Simulation summary

With r2SCAN+rVV10, we obtain for TiSiTe3 (R-3, no. 148) a VB1–VB2 splitting in the spin channel of the VBM of 0.01 eV.
Calculations on auerbakhite (MnTl2As2S5) with r2SCAN yield a VB1–VB2 splitting in the spin channel of the VBM of 0.06 eV.
With r2SCAN+rVV10, we obtain for HgGdCsSe3 (Cmcm, no. 63) a VB1–VB2 splitting in the spin channel of the VBM of 0.05 eV.
Calculations on CrLi5Br4Cl4 (Cmmm, no. 65) with r2SCAN+U yield a VB1–VB2 splitting in the spin channel of the VBM of 0.14 eV.
With r2SCAN+U, we obtain for Mn2KFr2F7 (I4/mmm, no. 139) a VB1–VB2 splitting in the spin channel of the VBM of 0.00 eV.
With r2SCAN+U, we obtain for ZnCrO5P (C2/c, no. 15) a VB1–VB2 splitting in the spin channel of the VBM of 0.00 eV.
Calculations on FeRaAtO6 (P312, no. 149) with r2SCAN+U yield a VB1–VB2 splitting in the spin channel of the VBM of 0.05 eV.
Calculations on MnSr2Cl6 (P2_1/c, no. 14) with r2SCAN+U+rVV10 yield a VB1–VB2 splitting in the spin channel of the VBM of 0.17 eV.
With r2SCAN, we obtain for AmLi5O5 (C2/m, no. 12) a VB1–VB2 splitting in the spin channel of the VBM of 0.09 eV.
With r2SCAN+rVV10, we obtain for Ag3Ru(NH3)6(CN)6·2H2O (P-1, no. 2) a VB1–VB2 splitting in the spin channel of the VBM of 0.01 eV and an energy offset to the valence-band maximum of the other spin channel of 0.08 eV.
Calculations on ULi3Te4 (P2/c, no. 13) with r2SCAN+rVV10 yield a VB1–VB2 splitting in the spin channel of the VBM of 0.00 eV.
Calculations on KCr3Se3 (P63/m) with r2SCAN yield a VB1–VB2 splitting in the spin channel of the VBM of 0.02 eV.